DFT results

Task: estimate the r2SCAN result for YMg2Cu9 (P63/mmc).
Answer: rms displacement along one axis at 0 K (Y) 0.042 Å, rms displacement along one axis at 0 K (Mg) 0.060 Å and rms displacement along one axis at 0 K (Cu) 0.044 Å

Q: What does r2SCAN give for filled skutterudite BaPt4Ge12?
A: The rms displacement along one axis at 0 K (Ba) is 0.038 Å, the rms displacement along one axis at 0 K (Pt) is 0.031 Å and the rms displacement along one axis at 0 K (Ge) is 0.043 Å.

Q: What does r2SCAN give for Ba2AlSbO6 (Fm-3m, No. 225)?
A: The rms displacement along one axis at 0 K (Ba) is 0.032 Å, the rms displacement along one axis at 0 K (Al) is 0.047 Å, the rms displacement along one axis at 0 K (Sb) is 0.027 Å and the rms displacement along one axis at 0 K (O) is 0.055 Å.

Q: What does r2SCAN give for BaCu2As2 (I4/mmm)?
A: The rms displacement along one axis at 0 K (Ba) is 0.040 Å, the rms displacement along one axis at 0 K (Cu) is 0.053 Å and the rms displacement along one axis at 0 K (As) is 0.046 Å.